First-principles data

| crystal | space group | system | theory | average nearest-neighbor outward relaxation at the defect site [Å] | maximum change in position of a host atom [Å] |
|---|---|---|---|---|---|
| zinc-blende BP | F4̄3m, cubic | v_{P}⁰ center, 32-atom simulation cell | DFT-PBEsol | 0.120 | 0.120 |
| orthorhombic NaO₄Cl | - | v_{Na}⁰ center, 36-atom simulation cell | DFT-PBEsol | 0.032 | 0.073 |
| orthorhombic Ti₂ZnSn | Pmmm, orthorhombic | v_{Ti}⁰ center, 32-atom simulation cell | DFT-PBEsol | -0.032 | 0.110 |
| tetragonal Pb₂TiNbO₆ | P4/mmm, tetragonal | v_{Pb}⁰ center, 30-atom simulation cell | DFT-PBEsol | 0.046 | 0.211 |
| α-BeBr₂ | - | v_{Be}⁰ center, 30-atom simulation cell | r²SCAN+D3(BJ) | -0.087 | 0.710 |
| trigonal Ta₄CN | P3̄m1, trigonal | v_{N}⁰ center, 24-atom simulation cell | DFT-PBEsol | -0.004 | 0.018 |
| orthorhombic TaTi₃Si₄ | Pmmm, orthorhombic | v_{Ti}⁰ center (site 3 of 3), 32-atom simulation cell | DFT-PBEsol | -0.070 | 0.119 |
| CrPS4 | C2/m | neutral P-on-Cr antisite, 36-atom cell | r²SCAN+rVV10 | 0.051 | 0.116 |
| Ge4SnSiN8 | R3m | neutral Ge vacancy (4-fold site), 28-atom cell | DFT-PBE | 0.138 | 0.231 |
| trigonal YPdAl | P31m, trigonal | v_{Pd}⁰ center (next to 3 Al and 6 Y), 27-atom simulation cell | DFT-r2SCAN | 0.026 | 0.126 |
| anti-CdI2-type Ag₂F | - | v_{F}⁰ center, 27-atom simulation cell | DFT-PBE | -0.027 | 0.061 |
| rhombohedral TaW₆Mo | R3̄m, rhombohedral | Mo_{W}⁰ center (next to 3 Mo, 1 Ta and 4 W), 32-atom simulation cell | DFT-r2SCAN | -0.002 | 0.006 |
| trigonal CdZnS₂ | P3m1, trigonal | Cd_{Zn}⁰ center (site 2 of 2), 32-atom simulation cell | DFT-PBEsol | 0.139 | 0.142 |
| rhombohedral Hf₄N₃ | R3m, rhombohedral | v_{N}⁰ center (site 1 of 3), 28-atom simulation cell | DFT-PBEsol | 0.027 | 0.064 |
| tetragonal In₂GaAs₃ | I4̄m2, tetragonal | Ga_{In}⁰ center, 30-atom simulation cell | DFT-PBEsol | -0.137 | 0.146 |
| orthorhombic MgCdHgTe₃ | Imm2, orthorhombic | v_{Hg}⁰ center, 30-atom simulation cell | DFT-r2SCAN | -0.248 | 0.261 |